Computed values

When the etch step (*Si)(*SiH)2SiH + HBr(g) → (*SiH)2SiHBr + *SiH (HBr breaking the Si-Si back bond) on Si(110), with one H on each top Si atom (1.25 nm² cell) is calculated with r2SCAN+rVV10 (remark: its k-points omit Γ, so the gap may be too wide), the energy of the highest occupied state of the initial slab, referenced to vacuum is -5.31 eV and the slab LUMO energy vs. vacuum before the reaction step is -3.23 eV.